| compound | case | theory | remark | result |
|---|---|---|---|---|
| unsupported 6-cation-layer slab model of the rutile (P42/mnm) TiO₂ (110) surface | 2×1 cell, bare, 1 Zr_Ti per 38 Å² cell, dopants in the outermost cation layer | r²SCAN+rVV10 | not checked against measurements | mean change on doping in the bond vectors of cation layer 1 (counted from the face near the dopants) 0.08 Å; mean change on doping in the bond vectors of cation layer 2 (counted from the face near the dopants) 0.02 Å; mean change on doping in the bond vectors of cation layer 3 (counted from the face near the dopants) 0.00 Å; mean change on doping in the bond vectors of cation layer 4 (counted from the face near the dopants) 0.00 Å; mean change on doping in the bond vectors of cation layer 5 (counted from the face near the dopants) 0.01 Å; mean change on doping in the bond vectors of cation layer 6 (counted from the face near the dopants) 0.01 Å |
| unsupported 6-cation-layer slab model of the rutile (P42/mnm) TiO₂ (110) surface | 2×1 cell, bare, doped with 1 N for O and 1 F for O per 38 Å² cell, dopants in the second cation layer | r²SCAN+rVV10 | not checked against measurements | mean change on doping in the bond vectors of cation layer 1 (counted from the face near the dopants) 0.03 Å; mean change on doping in the bond vectors of cation layer 2 (counted from the face near the dopants) 0.15 Å; mean change on doping in the bond vectors of cation layer 3 (counted from the face near the dopants) 0.02 Å; mean change on doping in the bond vectors of cation layer 4 (counted from the face near the dopants) 0.01 Å; mean change on doping in the bond vectors of cation layer 5 (counted from the face near the dopants) 0.00 Å; mean change on doping in the bond vectors of cation layer 6 (counted from the face near the dopants) 0.00 Å |
| antipolar Pbca Hf₀.₅Zr₀.₅O₂ (001) slab in vacuum (6 cation layers) | indexed on a 10.0 × 5.2 × 5.1 Å cell, Hf and Zr in alternate planes, bare, doped with 1 Ti for Hf per 53 Å² cell, dopants in the middle layers | r²SCAN+rVV10 | not checked against measurements | mean change on doping in the bond vectors of cation layer 1 (counted from the surface, mean of both faces) 0.01 Å; mean change on doping in the bond vectors of cation layer 2 (counted from the surface, mean of both faces) 0.03 Å; mean change on doping in the bond vectors of cation layer 3 (counted from the surface, mean of both faces) 0.04 Å |
| unsupported 6-cation-layer (100) slab cleaved from ferroelectric o-ZrO₂ (Pca21) | polar along c, 1×2 lateral cell, bare faces, Nb–N co-doping (1 Nb for Zr, 1 N for O) per 51 Å², at the outermost cation layer | r²SCAN+rVV10 | not checked against measurements | mean change on doping in the bond vectors of cation layer 1 (counted from the face near the dopants) 0.11 Å; mean change on doping in the bond vectors of cation layer 2 (counted from the face near the dopants) 0.08 Å; mean change on doping in the bond vectors of cation layer 3 (counted from the face near the dopants) 0.03 Å; mean change on doping in the bond vectors of cation layer 4 (counted from the face near the dopants) 0.01 Å; mean change on doping in the bond vectors of cation layer 5 (counted from the face near the dopants) 0.01 Å; mean change on doping in the bond vectors of cation layer 6 (counted from the face near the dopants) 0.01 Å |
| a free-standing (101) film of 6 cation layers cut from tetragonal (P42/nmc) Hf0.5Zr0.5O2 | indexed on a 3.6 × 3.6 × 5.2 Å cell, Hf and Zr in alternate planes, with 2 H2O taken up on each face, doped with 2 Y for Hf and 1 O vacancy per 45 Å² cell, dopants in the second cation layer at the face with the higher vacuum level before doping | r²SCAN+rVV10 | not checked against measurements; sensitive to the arrangement of H | mean change on doping in the bond vectors of cation layer 1 (counted from the face with the higher vacuum level before doping) 0.49 Å; mean change on doping in the bond vectors of cation layer 2 (counted from the face with the higher vacuum level before doping) 0.43 Å; mean change on doping in the bond vectors of cation layer 3 (counted from the face with the higher vacuum level before doping) 0.44 Å; mean change on doping in the bond vectors of cation layer 4 (counted from the face with the higher vacuum level before doping) 0.10 Å; mean change on doping in the bond vectors of cation layer 5 (counted from the face with the higher vacuum level before doping) 0.03 Å; mean change on doping in the bond vectors of cation layer 6 (counted from the face with the higher vacuum level before doping) 0.04 Å |
| a free-standing (001) film of 6 cation layers cut from monoclinic (P21/c) Hf0.5Zr0.5O2 | Hf and Zr in alternate planes, 2×1 cell, bare, doped with 1 Ca for Hf and 1 O vacancy per 53 Å² cell, dopants in the outermost cation layer at the face with the lower vacuum level before doping | r²SCAN+rVV10 | not checked against measurements | mean change on doping in the bond vectors of cation layer 1 (counted from the face with the higher vacuum level before doping) 0.01 Å; mean change on doping in the bond vectors of cation layer 2 (counted from the face with the higher vacuum level before doping) 0.01 Å; mean change on doping in the bond vectors of cation layer 3 (counted from the face with the higher vacuum level before doping) 0.02 Å; mean change on doping in the bond vectors of cation layer 4 (counted from the face with the higher vacuum level before doping) 0.06 Å; mean change on doping in the bond vectors of cation layer 5 (counted from the face with the higher vacuum level before doping) 0.17 Å; mean change on doping in the bond vectors of cation layer 6 (counted from the face with the higher vacuum level before doping) 0.70 Å |
| unsupported 6-cation-layer (100) slab cleaved from ferroelectric o-HfO₂ (Pca21) | Be-doped in the outermost cation plane, 1 Hf replaced and 1 O removed per 1×2 cell of 51 Å², no adsorbates, polar axis c | r²SCAN+rVV10 | not checked against measurements; the doped film is only metastable | mean change on doping in the bond vectors of cation layer 1 (counted from the face near the dopants) 0.60 Å; mean change on doping in the bond vectors of cation layer 2 (counted from the face near the dopants) 0.17 Å; mean change on doping in the bond vectors of cation layer 3 (counted from the face near the dopants) 0.03 Å; mean change on doping in the bond vectors of cation layer 4 (counted from the face near the dopants) 0.01 Å; mean change on doping in the bond vectors of cation layer 5 (counted from the face near the dopants) 0.01 Å; mean change on doping in the bond vectors of cation layer 6 (counted from the face near the dopants) 0.00 Å |